Simulation summary

When a bilayer of α-In2Se3-type Al2Se3 (fourfold side down) on α-In2Se3-type Al2Se3 (fourfold side up) midway between AcBbA BcCaB and AcBbA CaAbC stacking (anion positions in capital letters, lowest atomic plane first) is calculated with HSE06-D3(BJ) on r2SCAN+rVV10 geometries (remark: not checked against measurements; sensitive to the layer spacing, which this method didn't relax), the interlayer sliding energy measured from the AcBbA BcCaB registry is 22.91 meV per unit cell.